Calculated properties

## FeSb2F8 (P-1, no. 2)
r2SCAN+U+rVV10 results
axial strain εa (%) at a volume strain of 1%: 0.41
Δb/b (%) per 1% ΔV/V: 0.98
linear strain along c (%) per 1% increase in volume: -0.30

## Ni2SrP4 (Fddd, no. 70)
r²SCAN results
mean coefficient of linear thermal expansion at 100 K: 5.3 ppm/°C
mean coefficient of linear thermal expansion at 200 K: 9.3 ppm/°C
mean coefficient of linear thermal expansion at 300 K: 10.9 ppm/°C
mean coefficient of linear thermal expansion at 400 K: 11.6 ppm/°C
mean coefficient of linear thermal expansion at 500 K: 11.9 ppm/°C
mean coefficient of linear thermal expansion at 700 K: 12.3 ppm/°C

## CsSrN9 (C2/c, no. 15)
r²SCAN results
electronic dielectric constant: 2.79
ε0 − ε∞: 4.29
n: 1.67
birefringence Δn: 0.325
sub-gap reflectivity R: 0.063
electronic polarizability αe: 16.3 Å³ per formula unit

## Ca3Sr2P4 (P21/c, no. 14)
r²SCAN results
mean atomic volume: 24.9 Å³ per atom

## PdSeO3 (C2/m, no. 12)
r2SCAN+rVV10 results
mean phonon frequency ⟨ω⟩ for Pd atoms: 189 cm⁻¹
mean phonon frequency ⟨ω⟩ for Se atoms: 255 cm⁻¹
mean phonon frequency ⟨ω⟩ for O atoms: 454 cm⁻¹

## SrYAgTe2Se (Cmcm), at 300 K
r2SCAN+rVV10 results
third- to second-order force ratio F3/F2 in percent at classical thermal displacements: 21
four-phonon percentage of the total scattering rate of heat-carrying phonons: 9
percentage of κ_lat carried by phonon coherences: 9

## ZnLi2GeO4 (Pmn21, no. 31)
r²SCAN results
low-frequency dielectric constant: 6.6

## In2MgSe4 (R-3m, no. 166), n-type conduction
HSE06+SOC results
max. power factor/τ (T = 300 K): 1.5 ×10¹⁰ W/(m K² s)
max. power factor/τ (T = 600 K): 4.1 ×10¹⁰ W/(m K² s)
max. power factor/τ (T = 900 K): 7.3 ×10¹⁰ W/(m K² s)

## stannite SnBeCu2S4
r²SCAN results
isotropic average of the static dielectric tensor: 11.4
mean energy ⟨ħω⟩ of the polar phonon modes: 41 meV
average phonon energy: 30 meV

## MgBaH4 (Cmcm, no. 63)
r²SCAN results
strongest IR peak position: 625 cm⁻¹
intensity of the strongest IR band: 2954 km/mol
total infrared intensity: 13071 km/mol
frequency of the highest polar LO mode: 1488 cm⁻¹

## Cu2ZnSiTe3S (Cm), holes
HSE06+SOC results
(S²σ/τ)_max at T = 300 K subject to abs(S) ≥ 100 μV/K: 4.1 ×10¹⁰ W/(m K² s)
(S²σ/τ)_max at T = 600 K subject to abs(S) ≥ 100 μV/K: 37 ×10¹⁰ W/(m K² s)

## YLa3O6 (R-3, no. 148), at 600 kelvin
r²SCAN results
κph ∥ a: 3.9 W m⁻¹ K⁻¹
lattice thermal conductivity along the b axis: 3.9 W m⁻¹ K⁻¹
LTC along the c-axis: 3.3 W m⁻¹ K⁻¹

## Ag2S3 (Fdd2, no. 43)
r2SCAN+rVV10 and r2SCAN results
strongest IR peak position: 422 cm⁻¹
intensity of the strongest IR band: 149 km/mol
total infrared intensity: 415 km/mol
frequency of the highest polar LO mode: 446 cm⁻¹

## KBS2 (R-3c)
r²SCAN results
per-axis rms displacement of K atoms from equilibrium at 298 K: 0.183 Å
per-axis rms displacement of B atoms from equilibrium at 298 K: 0.153 Å
per-axis rms displacement of S atoms from equilibrium at 298 K: 0.182 Å

## WScO4 (Cmmm, no. 65), at 300 kelvin
r2SCAN+U results
phononic part of the thermal conductivity: 21 W m⁻¹ K⁻¹
lattice thermal conductivity without isotope scattering: 21 W m⁻¹ K⁻¹
lattice contribution to the thermal conductivity with 100 nm grains: 13 W m⁻¹ K⁻¹
thermal diffusivity α (lattice only): 7.8 mm²/s
constant-volume volumetric heat capacity ρc_v: 2.66 MJ/(m³ K)
heat-capacity-weighted anharmonic phonon linewidth as a percentage of frequency: 1.6

## Zr6Ru7Al16 (Fm-3m)
r²SCAN results
frequency-pressure slope of the highest phonon mode: 4.4 cm-1/GPa
Grüneisen constant of the highest-frequency vibration: 1.78
minimum mode Grüneisen parameter γ_min (ω ≥ 50 cm-1): 0.8
bulk modulus: 157 GPa